| Crystal | Symmetry | Theory | Result |
|---|---|---|---|
| Nb2V3Mo | R-3m | r2SCAN meta-GGA | ε_2 at 0.5 eV excluding the intraband (Drude) term 57; ε_2 at 0.75 eV excluding the intraband (Drude) term 43; ε_2 at 1 eV excluding the intraband (Drude) term 40; ε_2 at 1.25 eV excluding the intraband (Drude) term 44; ε_2 at 1.5 eV excluding the intraband (Drude) term 47; ε_2 at 2 eV excluding the intraband (Drude) term 37 |
| Np(SO4)2 | C2/m | r2SCAN meta-GGA | magnitude of the Np spin magnetic moment with spin-orbit coupling 2.57 μ_B; total spin moment M_spin with spin–orbit coupling (SOC) 2.88 μB per formula unit |
| Fr2TlMo3F12 | R-3m | r2SCAN+U | m_e* in the ab plane 0.98 m₀; c-axis electron effective mass 8.4 m₀ |
| Ni9Sn2Ge | P4/mmm | r2SCAN meta-GGA | principal EFG component V_zz at the Sn site 1.02 ×10²¹ V/m²; EFG asymmetry (Sn) 0.00; principal EFG component V_zz at the Ge site -1.10 ×10²¹ V/m²; EFG asymmetry (Ge) 0.00; Ge NQCC (absolute value) 5.22 MHz; maximum germanium nuclear quadrupole resonance (NQR) frequency 0.870 MHz |
| TiPt3Al | C2/c, #15 | r2SCAN meta-GGA | ε_2 at 0.5 eV excluding the intraband (Drude) term 53; ε_2 at 0.75 eV excluding the intraband (Drude) term 37; ε_2 at 1 eV excluding the intraband (Drude) term 31; ε_2 at 1.25 eV excluding the intraband (Drude) term 28; ε_2 at 1.5 eV excluding the intraband (Drude) term 24; ε_2 at 2 eV excluding the intraband (Drude) term 25 |
| BiMg2VO6 | Pnma | r2SCAN meta-GGA | principal EFG component V_zz at the Bi site -38.4 ×10²¹ V/m²; EFG asymmetry (Bi) 0.30; Bi NQCC (absolute value) 392 MHz; maximum bismuth nuclear quadrupole resonance (NQR) frequency 64.8 MHz; principal EFG component V_zz at the V site -0.92 ×10²¹ V/m²; EFG asymmetry (V) 0.68 |
| Zr13S24 | P-1, #2 | r2SCAN meta-GGA | elastic constant C24 19.9 GPa; elastic constant C25 -2.8 GPa; elastic constant C26 -19.7 GPa; elastic constant C34 16.8 GPa; elastic constant C35 23.9 GPa; elastic constant C36 2.3 GPa |
| La6Au5Sn | Cmmm | r2SCAN meta-GGA | La 5d contribution to N(E_F) in states per eV per La atom 0.97; La 4f contribution to N(E_F) in states per eV per La atom 0.11; Au 5d contribution to N(E_F) in states per eV per Au atom 0.069; Sn 5s contribution to N(E_F) in states per eV per Sn atom 0.027; Sn 5p contribution to N(E_F) in states per eV per Sn atom 0.22 |
| LaAg2Al5 | Immm | r2SCAN meta-GGA | density of states at the Fermi energy 0.33 per eV per atom |
| YAgZnIn | F-43m | r2SCAN meta-GGA | average volume per atom 20.4 Å³/atom |
| MnZr(AsO4)2 | I-4m2 | r2SCAN+U | m_e* in the ab plane 0.52 m₀; c-axis electron effective mass 0.49 m₀ |
| Y3Au4Si4 | Immm | r2SCAN meta-GGA | worst-axis ρ_0λ 58.2 ×10⁻¹⁶ Ω m² |
| C2H2Cl2Cu2N3 | Pnna, #52 | r2SCAN+rVV10 shifted to the HSE06 gap | calculated absorption threshold measured from the band-gap energy 0.06 eV; direct optical absorption onset E_onset at 10 μm⁻¹ 1.73 eV; ideal solar cell efficiency η (thickness L = 0.5 μm, direct absorption) 26.6 % |
| NiGeP3 | Cc, #9 | r2SCAN meta-GGA | λ_dip (reflectance) 410 nm; minimum reflectance of the dip 42 % |
| RbNpSeS | R3m, #160 | r2SCAN+rVV10 shifted to the HSE06 gap | RI at 589 nm (polarization ⊥ c) 2.99; refractive index along the c axis at 589 nm 2.35 |
| Zr4SnS8 | R-3m, #166 | r2SCAN meta-GGA | Re ε_r at 633 nm wavelength 8.5; ε_2 at 633 nm 1.7 |